orthorhombic Zr-Ta compound ZrTa4 in Fmmm by EAM (force field) → B_0 173 GPa
rhombohedral sodium aluminum silver chloride NaAlAg2Cl6 in R3, 6 GPa by DFT (PBEsol) → B_0 60 GPa
tetragonal ordered Cd0.8Zn0.2S in I-4m2 by PET-MAD-S 1.6 (machine-learned potential) → B_0 63 GPa
rhombohedral sodium scandium tin oxide NaScSn2O6 in R3 by DFT (PBEsol) → B_0 147 GPa